First-principles data

## K2(N3)Br (space group #127)
r2SCAN shifted to the HSE06 gap results
refractive index at 589 nm (across c): 1.82
refractive index at 589 nm (along c): 1.57

## monoclinic double perovskite Sr2YNbO6
r2SCAN shifted to the HSE06 gap results
refractive index at 589 nm (at 46° from c): 2.04
refractive index at 589 nm (along b): 2.05
refractive index at 589 nm (at 11° from a): 2.05

## SrAgTeF (space group #129)
r2SCAN shifted to the HSE06 gap results
refractive index at 589 nm (across c): 2.71
refractive index at 589 nm (along c): 2.62

## PdGeSeS2 (space group C2/m)
r2SCAN+rVV10 shifted to the HSE06 gap results
refractive index at 589 nm (along a): 2.81
refractive index at 589 nm (along b): 3.38
refractive index at 589 nm (perpendicular to the ab plane): 3.39

## SrMgF4 (space group #14)
r2SCAN shifted to the HSE06 gap results
refractive index at 589 nm (at 30° from a): 1.43
refractive index at 589 nm (at 35° from c): 1.44
refractive index at 589 nm (along b): 1.45

## C13H12O5 (space group #4)
r2SCAN+rVV10 shifted to the HSE06 gap results
refractive index at 589 nm (along b): 1.65
refractive index at 589 nm (at 21° from c): 1.73
refractive index at 589 nm (at 33° from a): 1.85

## CsKNaSb (space group P-3m1)
r2SCAN+rVV10 shifted to the HSE06 gap results
refractive index at 589 nm (across c): 3.15
refractive index at 589 nm (along c): 3.14

## Gd3BiO4Br4 (space group #38)
r2SCAN+rVV10 shifted to the HSE06 gap results
refractive index at 589 nm (along a): 2.19
refractive index at 589 nm (along b): 2.20
refractive index at 589 nm (along c): 2.09

## Pb2(CO3)(S2O3) (space group Pnma)
r2SCAN shifted to the HSE06 gap results
refractive index at 589 nm (along a): 2.05
refractive index at 589 nm (along b): 2.19
refractive index at 589 nm (along c): 2.17

## Ca2BN2Cl (space group #62)
r2SCAN shifted to the HSE06 gap results
refractive index at 589 nm (along a): 1.88
refractive index at 589 nm (along b): 1.85
refractive index at 589 nm (along c): 2.02

## Tl2Cu2Hf3Se8 (space group #12)
r2SCAN+rVV10 shifted to the HSE06 gap results
refractive index at 589 nm (at 10° from a): 3.27
refractive index at 589 nm (along b): 3.66
refractive index at 589 nm (nearly perpendicular to the ab plane): 3.81

## Mg14FeCrO16 (space group Pmmm)
r2SCAN+U shifted to the HSE06 gap results
refractive index at 589 nm (along a): 1.77
refractive index at 589 nm (along b): 1.75
refractive index at 589 nm (along c): 1.75